| formula | space group | system | experiment | functional | remark | E_surf [J m-2] |
|---|---|---|---|---|---|---|
| YB6 | Pm-3m | (111) surface, 11.7 Å film | - | PET-OMat-S (machine-learned potential) | - | 1.43 |
| (010)-oriented PtPdGeSi surface | Pmc21 | slab thickness = 12.3 Å | - | r²SCAN | doubtful: it includes the strain energy of another functional's geometry | 1.85 |
| (10-10)-oriented hexagonal ReB2 surface | - | slab thickness = 10.1 Å | - | PET-OMat-S (machine-learned potential) | - | 3.13 |
| (010)-oriented InAl2AsBi2 surface | Cm | slab thickness = 8.9 Å | - | LAK | doubtful: it includes the strain energy of another functional's geometry | 0.41 |
| alpha-cristobalite-like CO2 | P41212 | (100) surface, 4.1 Å film | - | LDA | doubtful: it includes the strain energy of another functional's geometry | 0.31 |
| (010)-oriented RbBSe3 surface | P21/c | slab thickness = 18.4 Å | - | PBEsol | - | 0.12 |
| (11-20)-oriented GaBNSb surface | P3m1 | slab thickness = 8.6 Å | - | PBEsol | - | 0.21 |
| (111)-oriented Pd surface | Fm-3m | slab thickness = 20.5 Å | Pd (fcc, Fm-3m): mean surface energy 2.1 J/m² | PET-OMat-S (machine-learned potential) | - | 1.26 |
| (100)-oriented Fe2Co5 surface | C2/m | slab thickness = 11.8 Å | - | r²SCAN | doubtful: it includes the strain energy of another functional's geometry | 2.77 |
| (110)-oriented SrCaPBr surface | P4/mmm | slab thickness = 12.3 Å | - | revPBE+D3 | doubtful: it includes the strain energy of another functional's geometry | 0.44 |
| (110)-oriented Zr2CN surface | P4/mmm | slab thickness = 13.8 Å | - | PET-MAD-S 1.6 (machine-learned potential) | - | 1.61 |
| (100)-oriented Pb2Be2MgS5 surface | C2/m | slab thickness = 6.4 Å | - | PBE | - | 0.09 |
| Ga3N2As | I-4m2 | (100) surface, 5.3 Å film | - | PBE+D3(BJ) | doubtful: it includes the strain energy of another functional's geometry | 1.17 |
| delta-WN | P-6m2 | (11-20) surface, 7.1 Å film | - | PET-OMAD-S (machine-learned potential) | - | 1.93 |
| W4Mo | C2/m | (110) surface, 12.7 Å film | - | PBE | - | 3.49 |
| (001)-oriented fcc Ni surface | - | slab thickness = 10.6 Å | Ni (Fm-3m): mean surface energy 1.86 J/m² (in ultra high vacuum or helium) | LDA | doubtful: it includes the strain energy of another functional's geometry | 3.06 |
| TaVC2 | P4/mmm | (110) surface, 4.4 Å film | - | PBEsol | doubtful: it includes the strain energy of another functional's geometry | 1.96 |
| (11-20)-oriented ordered HgS0.6Se0.4 surface | R3m | slab thickness = 6.4 Å | - | PET-OMat-S (machine-learned potential) | - | 0.15 |
| (100)-oriented cubic GeTe surface | - | slab thickness = 6.0 Å | - | rVV10 | doubtful: it includes the strain energy of another functional's geometry | 0.29 |
| (10-11)-oriented Li2SnN2 surface | P-3m1 | slab thickness = 5.1 Å | - | PBE | - | 0.71 |
| (010)-oriented MgZn2S3 surface | Cm | slab thickness = 5.7 Å | - | SCAN | doubtful: it includes the strain energy of another functional's geometry | 0.66 |
| ZrPtSi | F-43m | (110) surface, 4.3 Å film | - | LDA | doubtful: it includes the strain energy of another functional's geometry | 2.29 |
| CuPt-ordered Ga2PAs | R3m | (11-20) surface, 7.8 Å film | - | r²SCAN | doubtful: it includes the strain energy of another functional's geometry | 0.78 |
| zinc-blende GaSb | F-43m | (110) surface, 4.3 Å film | - | PBEsol | - | 0.47 |